Computed values

When Ti3NbGe8 (C222) is calculated with r²SCAN, the a-axis length is 8.638 Å, the b is 8.773 Å and the c is 5.037 Å.
We ran rVV10 on a neutral Se vacancy (site 3 of 6) in TaW3S2Se6 (Pm) (24-atom cell) (remark: doubtful: the average over energy may be far from the value at the Fermi level itself, and can even change the other way) and found that its density of states N(E) averaged over approximately EF ± 0.4 eV is 0.189 states/eV per atom.
When Hg₂CdSeO₆(001) (P1̄) (13.9 Å thin film) is calculated with r2SCAN+rVV10, the E_vac − E_VBM is 7.59 eV.
We ran PET-OMat-S (machine-learned potential) on B substituting for N (BN) in InTi₃N (Cmmm) (1 of 6 replaced) and found that its ΔE_sub is 2.99 eV.
When GaCa₂Si (Amm2) is calculated with vdW-DF-cx, the density of states N(E) averaged over approximately EF ± 0.2 eV is 0.332 states/eV per atom and the mean magnitude of the group velocity on the Fermi surface is 4.212 10⁵ m/s.
We ran HSE on the neutral O vacancy (VO) (5-fold site) in AlMg₆O₈ (Fm3̄m) (60-atom supercell, referenced to the pure elements) (remark: doubtful: it includes the strain energy of another functional's geometry) and found that its E_f is -1.50 eV.
When Sb substituting for Sn (SbSn) (site 2 of 3) in ordered Sn₀.₅Ge₀.₅ (P1̄) (1 of 12 replaced) is calculated with rev-vdW-DF2 (remark: doubtful: it includes the strain energy of another functional's geometry), the ΔE_sub is 0.30 eV.
When Pb substituting for Sb (PbSb) (site 2 of 2) in CaSb (R3m) (1 of 16 replaced) is calculated with HSE, the calculated gap between the highest occupied and lowest unoccupied levels is 0.000 eV.
When CaCuW2O8 (P-1) is calculated with SOGGA, the largest atomic spin magnetic moment is 0.591 μB.
When As substituting for Si (AsSi) in Al₃FeTi₃Si₂ (P31m) (1 of 6 replaced) is calculated with LDA (remark: doubtful: it includes the strain energy of another functional's geometry), the ΔE_sub is 0.00 eV.
We ran r²SCAN on Bi substituting for Si in orthorhombic Ba2SiO4 (Pnma) (1 in 4) and found that its net magnetic moment of the simulation cell (spin only) is 1 μB and its largest atomic spin magnetic moment is 0.332 μB.
When Ni₇PdFe₄(001) (P1̄) (12.3 Å thin film) is calculated with HSE, the net magnetic moment μ is 1.59 Bohr magnetons per atom.
When Zn₄Pt₅W(101) (P4/mmm) (11.0 Å thin film) is calculated with GGA-PBEsol, the WF is 4.72 eV.
When the neutral Cd vacancy (VCd) (site 2 of 4) in ordered Cd₀.₈Hg₀.₂S₀.₂Se₀.₈ (Imm2) (30-atom simulation cell) is calculated with r2SCAN+rVV10, the calculated widest band gap in the vicinity of the Fermi level is 0.908 eV and the calculated gap between the highest occupied and lowest unoccupied levels is 0.000 eV.
We ran PBEsol+DMFT on a (001) film of TiRbSe₂ (roughly 8 angstroms thick, using the ordered phase's crystallographic axes) and found that its maximum dynamically screened moment of a d shell in the paramagnetic state is 1.047 μB and its largest equal-time local magnetic moment of any d shell is 1.681 μB.
We ran GGA-PBEsol on the (110) surface of Nb5Ru3 (P4/mmm) (11.2 Å film) and found that its density of states N(E) averaged over approximately EF ± 0.2 eV is 1.009 states/eV per atom.
We ran GGA-PBEsol on GaTi₄C₂S(112̄0) (P6̄m2) (4.7 Å thin film) and found that its density of states N(E) averaged over approximately EF ± 0.2 eV is 0.694 states/eV per atom.
When PbB2O3F2 (P31m) is calculated with LDA, the calculated energy gap is 5.16 eV.
When ScCaSe₂ (P4/nmm) is calculated with r2SCAN+rVV10, the density of states N(E) averaged over approximately EF ± 0.2 eV is 0.343 states/eV per atom.
We ran PET-OMat-S (machine-learned potential) on the neutral Te self-interstitial (Teᵢ) in Hg₂Cd₄Se₃Te₃ (P3m1) (36-atom supercell, referenced to the pure elements) and found that its E_f is 1.47 eV.
When C substituting for O (site 1 of 2) in Rh2O3(II)-type Fe2O3 (Pbcn) (1 in 24) is calculated with r²SCAN (remark: doubtful: the run may have ended in a false, metastable or unconverged electronic or spin state), the calculated gap between the highest occupied and lowest unoccupied levels is 0.198 eV.
When the neutral Sc vacancy (VSc) (next to 6 Sc and 6 Y) in Sc₃Y₅ (P4mm) (32-atom simulation cell) is calculated with r²SCAN, the density of states N(E) averaged over approximately EF ± 0.4 eV is 1.722 states/eV per atom.
When a neutral As vacancy in B4P2AsSb (R3m) (72-atom cell) is calculated with r2SCAN+D3(BJ)-ATM, the net magnetic moment of the simulation cell (spin only) is 0.996 μB and the largest atomic spin magnetic moment is 0.260 μB.
We ran rVV10 on AlTi₃(101̄0) (P6₃/mmc) (19.7 Å thin film) and found that its calculated energy gap is 0.00 eV. Measurements on bulk AlTi3 (P63/mmc) find a band gap of 0 eV (metallic, no gap).